DFT results

formula  space group  method  remark  enthalpy of formation [eV atom⁻¹]
ScRhSe  F-43m  PBEsol  -  -1.1
Pd7PtB4  Cm  r2SCAN  -  -0.3
ordered Mg0.5Zn0.5In2O4  R3m  r2SCAN  -  -1.9
WRu2Ir  Ama2  HSE06  -  -0.3
ordered Zn0.5Cd0.5Se  P-4m2  PBEsol  -  -0.6
Hf2CN  Pmmn  HSE06  doubtful: it includes the strain energy of another functional's geometry  -1.5
MgZnCdSeTe2  C2  PET-OMat-S (machine-learned potential)  -  -0.7
MnGa12  Im-3  SevenNet-l3i5 (machine-learned potential)  -  0.0
CaAu5  F-43m  PBEsol  -  -0.4
Sr2PtGe  Amm2  WC  doubtful: it includes the strain energy of another functional's geometry  -0.7
Th3S3H3IBr2  Cm  vdW-DF-cx  doubtful: it includes the strain energy of another functional's geometry  -1.6
Ge5C3  I-42m  PBEsol+D3(BJ)  doubtful: it includes the strain energy of another functional's geometry  0.5